When the reaction Si2H6 → SiH2(SiH3)* + H* on amorphous HfO2 with 6.7 OH per nm² (1.19 nm² cell, gas at 10 Pa) is calculated with transition-state theory on optB88-vdW//r2SCAN+rVV10 (remark: r2SCAN+rVV10 missed its lab check on sticking probabilities; a lower path may exist; one patch of a glass that a learned potential made; other bonds change too; the product can fall back, so it assumes a further step that takes 1 s; the saddle may be that of another motion; with estimated vibrations), the log10(net TOF / s⁻¹) at 150 °C, without competing reactions is -13.1, the log10(net TOF / s⁻¹) at 250 °C, without competing reactions is -13.2, the log10(net TOF / s⁻¹) at 350 °C, without competing reactions is -13.2 and the log10(net TOF / s⁻¹) at 450 °C, without competing reactions is -13.3.